Simulation summary

1. MgNb3Co8 in P3m1: DFT (r2SCAN) (remark: metallic, and in good metals electrons carry most of the heat) bulk/shear modulus ratio 4.37, compressional wave velocity 5.39 km s⁻¹, vt 2.26 km s⁻¹, vm 2.55 km s⁻¹, T_Debye 323 K, minimum phonon thermal conductivity 1.0 W/(m K)
2. PdSO4 in C2/c: DFT (r2SCAN) bulk/shear modulus ratio 2.04, compressional wave velocity 3.28 km s⁻¹, vt 1.78 km s⁻¹, vm 1.99 km s⁻¹, T_Debye 245 K, minimum phonon thermal conductivity 0.65 W/(m K)
3. monoclinic Pt5NiSc4 in C2/m: DFT (r2SCAN) (remark: metallic, and in good metals electrons carry most of the heat) bulk/shear modulus ratio 3.31, compressional wave velocity 4.23 km s⁻¹, vt 1.97 km s⁻¹, vm 2.21 km s⁻¹, T_Debye 255 K, minimum phonon thermal conductivity 0.68 W/(m K)
4. monoclinic NiSr2As2 in C2/m: DFT (r2SCAN) (remark: metallic, and in good metals electrons carry most of the heat) bulk/shear modulus ratio 1.65, compressional wave velocity 4.43 km s⁻¹, vt 2.57 km s⁻¹, vm 2.85 km s⁻¹, T_Debye 292 K, minimum phonon thermal conductivity 0.63 W/(m K)
5. MnTaO3F in P-1: r2SCAN+U bulk/shear modulus ratio 2.72, compressional wave velocity 5.30 km s⁻¹, vt 2.63 km s⁻¹, vm 2.95 km s⁻¹, T_Debye 375 K, minimum phonon thermal conductivity 1.1 W/(m K)
6. SrAgAu2Ga in I-4m2: DFT (r2SCAN) (remark: metallic, and in good metals electrons carry most of the heat) bulk/shear modulus ratio 7.16, compressional wave velocity 2.98 km s⁻¹, vt 1.02 km s⁻¹, vm 1.16 km s⁻¹, T_Debye 123 K, minimum phonon thermal conductivity 0.35 W/(m K)
7. K4Hf5O12 in P-3m1: DFT (r2SCAN) bulk/shear modulus ratio 2.24, compressional wave velocity 5.85 km s⁻¹, vt 3.09 km s⁻¹, vm 3.46 km s⁻¹, T_Debye 424 K, minimum phonon thermal conductivity 1.1 W/(m K)
8. monoclinic RuPdMnO6 in C2/c: r2SCAN+U bulk/shear modulus ratio 2.03, compressional wave velocity 6.53 km s⁻¹, vt 3.56 km s⁻¹, vm 3.97 km s⁻¹, T_Debye 539 K, minimum phonon thermal conductivity 1.6 W/(m K)
9. tetragonal In4Mg9 in I4/m: DFT (r2SCAN) (remark: metallic, and in good metals electrons carry most of the heat) bulk/shear modulus ratio 2.19, compressional wave velocity 4.33 km s⁻¹, vt 2.30 km s⁻¹, vm 2.57 km s⁻¹, T_Debye 272 K, minimum phonon thermal conductivity 0.62 W/(m K)
10. tetragonal GaNi2LaGe in P4/nmm: DFT (r2SCAN) (remark: metallic, and in good metals electrons carry most of the heat) bulk/shear modulus ratio 3.27, compressional wave velocity 4.61 km s⁻¹, vt 2.15 km s⁻¹, vm 2.42 km s⁻¹, T_Debye 279 K, minimum phonon thermal conductivity 0.74 W/(m K)
11. rhombohedral In2ZnMg4Sr in R-3m: DFT (r2SCAN) (remark: metallic, and in good metals electrons carry most of the heat) bulk/shear modulus ratio 1.87, compressional wave velocity 3.82 km s⁻¹, vt 2.13 km s⁻¹, vm 2.37 km s⁻¹, T_Debye 243 K, minimum phonon thermal conductivity 0.53 W/(m K)
12. monoclinic AuRbI3 in C2/m: r2SCAN+rVV10 bulk/shear modulus ratio 2.84, compressional wave velocity 2.01 km s⁻¹, vt 0.98 km s⁻¹, vm 1.10 km s⁻¹, T_Debye 96 K, minimum phonon thermal conductivity 0.19 W/(m K)
13. tetragonal ZnNi2La5 in I4/mcm: DFT (r2SCAN) (remark: metallic, and in good metals electrons carry most of the heat) bulk/shear modulus ratio 6.71, compressional wave velocity 2.67 km s⁻¹, vt 0.94 km s⁻¹, vm 1.07 km s⁻¹, T_Debye 106 K, minimum phonon thermal conductivity 0.28 W/(m K)
14. triclinic SbS8Cl3 in P-1: r2SCAN+rVV10 bulk/shear modulus ratio 1.78, compressional wave velocity 2.70 km s⁻¹, vt 1.53 km s⁻¹, vm 1.70 km s⁻¹, T_Debye 171 K, minimum phonon thermal conductivity 0.36 W/(m K)
15. monoclinic NbBa2F8 in Cm: DFT (r2SCAN) bulk/shear modulus ratio 1.97, compressional wave velocity 4.28 km s⁻¹, vt 2.36 km s⁻¹, vm 2.63 km s⁻¹, T_Debye 314 K, minimum phonon thermal conductivity 0.81 W/(m K)
16. orthorhombic Au3Ag3Cu2 in Immm: DFT (r2SCAN) (remark: metallic, and in good metals electrons carry most of the heat) bulk/shear modulus ratio 4.31, compressional wave velocity 3.57 km s⁻¹, vt 1.50 km s⁻¹, vm 1.70 km s⁻¹, T_Debye 201 K, minimum phonon thermal conductivity 0.58 W/(m K)
17. Mg2TaPd9 in P4/mmm: DFT (r2SCAN) (remark: metallic, and in good metals electrons carry most of the heat) bulk/shear modulus ratio 2.59, compressional wave velocity 4.74 km s⁻¹, vt 2.40 km s⁻¹, vm 2.69 km s⁻¹, T_Debye 323 K, minimum phonon thermal conductivity 0.86 W/(m K)
18. orthorhombic FeMnZr in Amm2: DFT (r2SCAN) (remark: metallic, and in good metals electrons carry most of the heat) bulk/shear modulus ratio 1.40, compressional wave velocity 5.40 km s⁻¹, vt 3.27 km s⁻¹, vm 3.61 km s⁻¹, T_Debye 430 K, minimum phonon thermal conductivity 1.1 W/(m K)
19. BaSrSi4O4N4 in P1: DFT (r2SCAN) bulk/shear modulus ratio 1.94, compressional wave velocity 6.51 km s⁻¹, vt 3.60 km s⁻¹, vm 4.01 km s⁻¹, T_Debye 503 K, minimum phonon thermal conductivity 1.4 W/(m K)
20. orthorhombic AlTh in Cmcm: DFT (r2SCAN) (remark: metallic, and in good metals electrons carry most of the heat) bulk/shear modulus ratio 1.80, compressional wave velocity 4.04 km s⁻¹, vt 2.28 km s⁻¹, vm 2.54 km s⁻¹, T_Debye 252 K, minimum phonon thermal conductivity 0.53 W/(m K)
21. tetragonal Sr4GeSe5 in I4: r2SCAN+rVV10 bulk/shear modulus ratio 1.98, compressional wave velocity 4.04 km s⁻¹, vt 2.22 km s⁻¹, vm 2.47 km s⁻¹, T_Debye 239 K, minimum phonon thermal conductivity 0.50 W/(m K)
22. Ti in P63/mmc: DFT (r2SCAN) (remark: metallic, and in good metals electrons carry most of the heat) bulk/shear modulus ratio 2.50, compressional wave velocity 6.04 km s⁻¹, vt 3.09 km s⁻¹, vm 3.46 km s⁻¹, T_Debye 397 K, minimum phonon thermal conductivity 1.0 W/(m K); vs lab value: Ti (hcp, P63/mmc): longitudinal speed of sound 6260 m/s; Ti (phase not stated): transverse speed of sound 3125 m/s (polycrystal, 293 K, isotropic, unbounded solid); Ti (α, A3, P63/mmc): Debye temperature 415 K
23. Zn2InTaN4 in Pmn21: DFT (r2SCAN) bulk/shear modulus ratio 2.55, compressional wave velocity 5.63 km s⁻¹, vt 2.85 km s⁻¹, vm 3.20 km s⁻¹, T_Debye 403 K, minimum phonon thermal conductivity 1.1 W/(m K)
24. rhombohedral Al4Pd2RuLa in R-3m: DFT (r2SCAN) (remark: metallic, and in good metals electrons carry most of the heat) bulk/shear modulus ratio 1.69, compressional wave velocity 5.35 km s⁻¹, vt 3.08 km s⁻¹, vm 3.42 km s⁻¹, T_Debye 389 K, minimum phonon thermal conductivity 0.94 W/(m K)